Calculated properties

beta-Si3N4 in P63/m, Si_{i}, in its lowest form at each charge by DD-r2SCAN (remark: the spin is unsure; not checked against measurements) -> relaxation volume in charge state 0 5.3 Å3, strain derivative of the formation energy in charge state 0 under tensile biaxial strain in the (001) plane -159 meV/%, strain derivative of the defect formation energy for uniaxial stress along [100] (tensile strain positive), charge state 0, minimum over defect orientations -147 meV/%, maximum ∂E_form/∂ε over orientations, uniaxial tension along [100] with lateral relaxation, charge state 0 57 meV/%
NiAl in Pm-3m, B trapped at a vacancy of Ni, B next to 8 Al and 6 Ni by DFT (r2SCAN) (remark: rough, from a coarse k-mesh) -> defect relaxation volume -2.6 Å3
hcp Co in P63/mmc, Cu_{Co}-V_{Co} complex, in the lowest form on its migration path by DFT (PBEsol) (remark: a rival form or path lies close; the same calculation in RPBE missed its lab check) -> defect relaxation volume -2.4 Å3
Al3Sc in Pm-3m, P_{i} by DFT (r2SCAN) (remark: a host atom left its site as it relaxed) -> defect relaxation volume (216-site supercell) 21.2 Å3, shortest defect–Al distance 2.25 Å
W in Im-3m, Pt on W's site by DFT (r2SCAN) (remark: the same calculation in PBEsol missed its lab check) -> defect relaxation volume -0.2 Å3, dE_f/dε for biaxial strain in the (110) plane, tension positive 5 meV/%, strain coefficient of the formation energy for uniaxial stress along [100], tension positive 2 meV/%
alpha-Al2O3, Si_{Al}-O_{i} complex, in its lowest form at each charge by DFT (r2SCAN) (remark: not checked against measurements) -> trace of the relaxation volume tensor for q = -1, EF at the VBM 7.7 Å3, relaxation volume in charge state -1 with the Fermi level at the conduction band minimum -0.3 Å3, formation energy shift per percent of tensile biaxial (001) strain, q = -1, at EF = EV -358 meV/%, strain sensitivity of the defect formation energy under [100] uniaxial tensile stress, signed minimum over orientations (q = -1, Fermi level at VBM) -148 meV/%, max. dE_f/dε over orientations (uniaxial stress ∥ [100], tensile ε > 0, q = -1, EF = E_VBM) -98 meV/%
β-Ga2O3 in C2/m, N_{O}-V_{O} complex, in its lowest form at each charge by DD-r2SCAN (remark: not checked against measurements) -> trace of the relaxation volume tensor for q = +2, EF at the VBM 6.7 Å3, relaxation volume in charge state +2 with the Fermi level at the conduction band minimum 21.1 Å3
Ge in Fd-3m, indium replacing germanium at the intrinsic stacking fault on the (111) plane, charge 0, with its carrier, as in a heavily doped crystal by r2SCAN (VASP) -> relaxation volume Ω_rel in the bulk-like region distant from the fault 10.9 Å3
diamond (C), In_{C}, in its lowest form at each charge by DD-r2SCAN -> trace of the relaxation volume tensor for q = +1, EF at the VBM 15.9 Å3, relaxation volume in charge state +1 with the Fermi level at the conduction band minimum 16.7 Å3, formation energy shift per percent of tensile biaxial (001) strain, q = +1, at EF = EV -830 meV/%, strain sensitivity of the defect formation energy under [110] uniaxial tensile stress, signed minimum over orientations (q = +1, Fermi level at VBM) -452 meV/%, max. dE_f/dε over orientations (uniaxial stress ∥ [110], tensile ε > 0, q = +1, EF = E_VBM) -370 meV/%
Au in Fm-3m, N_{i}, in the lowest form on its migration path by DFT (PBEsol) (remark: this method missed its lab check) -> defect relaxation volume 12.7 Å3
baddeleyite (ZrO2), Hf_{Zr}, in its lowest form at each charge by DD-r2SCAN (remark: not checked against measurements) -> relaxation volume in charge state 0 -0.7 Å3, strain derivative of the formation energy in charge state 0 under tensile biaxial strain in the (001) plane 12 meV/%, strain derivative of the defect formation energy under uniaxial tension along [100], charge state 0 3 meV/%
wurtzite GaN in P63mc, Ca_{Ga}, in its lowest form at each charge by hybrid DFT (HSE06) (remark: not checked against measurements) -> trace of the relaxation volume tensor for q = -1, EF at the VBM 11.2 Å3, relaxation volume in charge state -1 with the Fermi level at the conduction band minimum 5.1 Å3, formation energy shift per percent of tensile biaxial (001) strain, q = -1, at EF = EV -223 meV/%, slope of defect formation energy vs. tensile strain, uniaxial stress along [100], charge -1, Fermi level at the valence band edge -76 meV/%
alpha-quartz SiO2 in P3221, Se on O's site, in its lowest form at each charge by DD-r2SCAN (remark: not checked against measurements) -> relaxation volume in charge state 0 31.6 Å3, strain derivative of the formation energy in charge state 0 under tensile biaxial strain in the (001) plane -135 meV/%, strain derivative of the defect formation energy for uniaxial stress along [100] (tensile strain positive), charge state 0, minimum over defect orientations -93 meV/%, maximum ∂E_form/∂ε over orientations, uniaxial tension along [100] with lateral relaxation, charge state 0 -40 meV/%
baddeleyite-type HfO2, Sn_{Hf}-V_{Hf} complex, in the lowest form on its migration path by hybrid DFT (HSE06) (remark: a rival form or path lies close; not checked against measurements) -> trace of the relaxation volume tensor for q = -4, EF at the VBM 10.2 Å3, relaxation volume in charge state -4 with the Fermi level at the conduction band minimum 10.0 Å3
AuAl in P21/m, Al_{Au}, the 2e Au site whose nearest neighbor is Al at 2.59 Å, cell with β = 92° by DFT (r2SCAN) -> defect relaxation volume (240-site supercell) 0.5 Å3, shortest defect–Au distance 2.70 Å, Δr(Al), displacement of the defect atom from the site centre 0.14 Å, QTAIM charge of the Al defect atom 0.69 e
wurtzite AlN in P63mc, B_{Al}-Si_{Al} complex, in its lowest form at each charge by hybrid DFT (HSE06) (remark: not checked against measurements) -> relaxation volume in charge state 0 -7.7 Å3, strain derivative of the formation energy in charge state 0 under tensile biaxial strain in the (001) plane 131 meV/%, strain derivative of the defect formation energy for uniaxial stress along [100] (tensile strain positive), charge state 0, minimum over defect orientations -7 meV/%, maximum ∂E_form/∂ε over orientations, uniaxial tension along [100] with lateral relaxation, charge state 0 126 meV/%